First-principles data

Crystal; Symmetry; Case; Theory; Remark; Result
CaF2-type FeSi2; -; -0.5% (111) biaxial strain; HSEsol; -; "density of states N(E) averaged over approximately EF ± 0.2 eV 0.655 states/eV per atom; Fermi-surface average of vF 5.478 10⁵ m/s; E(ε) − E(0) -0.335 meV per atom; half-trace of the in-plane stress tensor (compression negative) 0.388 GPa"
K2MgZnAs2; P-4m2, No. 115; -; DFT-r2SCAN; -; enthalpy of formation -0.7 eV per atom
Hf3Rh2Cu; P4/mmm; -; DFT-r2SCAN; -; lowest ω_opt(Γ) (< 0 if imaginary) 56.97 cm⁻¹
Ru2Pt; R32, No. 155; -; DFT-r2SCAN; -; "a-axis length 4.731 Å; unit cell dimension c 13.07 Å; ρ 15.62 g cm⁻³; mean nearest-neighbour distance 2.686 Å"
Pt4Pd6LiCu; I4/mmm, No. 139; -; DFT-r2SCAN; -; enthalpy of formation -0.1 eV per atom
Ba3Hf2O7; I4/mmm, No. 139; +1.5% (100) biaxial strain; DFT-r2SCAN; -; "unit cell dimension c 22.14 Å; ρ 7.527 g cm⁻³; mean nearest-neighbour distance 2.273 Å; minimum first-shell distance around Ba 2.736 Å; longest Ba–X distance (X = first-shell neighbor) 2.993 Å; lattice strain perpendicular to the (100) planes -0.722 %"
Cs2YLuS4; P-3m1, No. 164; -; DFT-r2SCAN; -; "ρ 4.805 g cm⁻³; mean nearest-neighbour distance 2.928 Å; a-axis length 4.042 Å; unit cell dimension c 16.07 Å; mean distance d_avg of the 6 nearest atoms from the Y site 2.765 Å"
CsRb5Au2Br4; C2/m, No. 12; under biaxial strain of -1.5% in the (001) plane, other dimensions fixed; DFT-PBEsol; without LO-TO splitting; ω_max(Γ) 94 cm⁻¹
Bi4Al3GaO12; P-1, No. 2; -; B3LYP; -; calculated smallest direct gap 4.385 eV
BaIn2SnO6; R3, No. 146; -; DFT-PBEsol; -; effective mass of electrons 0.20 m_e
CuNiSb; P4/nmm, No. 129; using the RhNiSb cell parameters; DFT-PBEsol; -; ρ × λ parallel to the c axis 9.873 10⁻¹⁶ Ω m²
orthorhombic OsB2; Pmmn, No. 59; +1% (001) biaxial strain; rev-vdW-DF2; -; density of states N(E) averaged over approximately EF ± 0.2 eV 0.210 states/eV per atom
Ba2ZrNbO6; Fm-3m, No. 225; -; DFT (LDA); without LO-TO splitting; ω_max(Γ) 790 cm⁻¹
Er4Au3Li; P4/mmm, No. 123; -; PET-OMat-S (machine-learned potential); not the ground state; lowest ω_opt(Γ) (< 0 if imaginary) 33.09 cm⁻¹
Cd2Al2Se5; P-3m1, No. 164; -; rVV10; -; compression modulus 40 GPa
Mg4Bi; P-3m1, No. 164; -; DFT-HSE06; doubtful; density of states N(E) averaged over approximately EF ± 0.2 eV 0.370 states/eV per atom
Hf3ZrSn2C2; P3m1; -; BLYP; -; density of states N(E) averaged over approximately EF ± 0.2 eV 0.404 states/eV per atom
In5GaAs6; P-4m2, No. 115; -; DFT-r2SCAN; doubtful; "average κL at room temperature 16.09 W m-1 K-1; lattice thermal conductivity κL along c at room temperature 13.38 W m-1 K-1; mean κ_lat of the monoisotopic crystal at room temperature 16.13 W m-1 K-1"
MnPd5; P-62m, No. 189; -; DFT-r2SCAN; not the ground state; volume per atom 15 Å³ per atom
BaIn2; P63/mmc; -; DFT-HSE06; -; calculated E_gap 0.0 eV
Cu2GaBS4; I-42m; -; MVS; -; harmonic average of the effective mass of holes over crystal directions 0.529 m_e
CdWN2; P63mc; -; LDA (VWN); -; calculated E_gap 0.0 eV
HRhS2; Pmn2_1, No. 31; under biaxial strain of +2% in the (010) plane, other dimensions fixed; HSE06+D3; -; lowest ω_opt(Γ) (< 0 if imaginary) 91.89 cm⁻¹
TaPt; Cmcm, No. 63; -; PET-OMAD-S (machine-learned potential); -; enthalpy of formation -0.6 eV per atom